[MS0] BeCd2SeTe2 in I-4m2, (100) surface, 10.6 Å film: ionisation energy = 5.24 eV